Simulation summary

bare Ru(0001), HfCl4 adsorbed on a full inhibitor layer of (dimethylamino)dimethyl(octyl)silane (bound by SiMe2(nOct)(NMe2) → SiC12H28N* + ½ H2; 1.9 per nm²), less one molecule per cell,, 1.57 nm² cell by transition-state theory on optB88-vdW//r2SCAN+rVV10 (remark: not checked against measurements; it binds more strongly between the inhibitors; the reference layer relaxed to a lower form; with estimated vibrations) -> Arrhenius E$_{a}$ for molecular desorption at 250 °C 0.49 eV, common logarithm of k$_{des}$ in s⁻¹ for the molecularly adsorbed species leaving intact at 150 °C 10.6, common logarithm of k$_{des}$ in s⁻¹ for the molecularly adsorbed species leaving intact at 250 °C 11.7, common logarithm of k$_{des}$ in s⁻¹ for the molecularly adsorbed species leaving intact at 350 °C 12.5
dehydrated surface of amorphous SiO$_{2}$ bearing strained, exposed Si centers and 1.4 free OH groups per square nanometer, tetrakis(dimethylamido)hafnium adsorbed on a full inhibitor layer of aniline (bound by aniline → C6H6N* + H*; 1.4 per nm²), slab cell with a surface area of 1.45 nm² by transition-state theory on ωB97M-V//r2SCAN+rVV10 (remark: not checked against measurements; one patch of a glass that a learned potential made; the slab has a lower form; with estimated vibrations) -> Arrhenius E$_{a}$ for molecular desorption at 250 °C 1.98 eV, common logarithm of k$_{des}$ in s⁻¹ for the molecularly adsorbed species leaving intact at 150 °C -1.3, common logarithm of k$_{des}$ in s⁻¹ for the molecularly adsorbed species leaving intact at 250 °C 3.2, common logarithm of k$_{des}$ in s⁻¹ for the molecularly adsorbed species leaving intact at 350 °C 6.3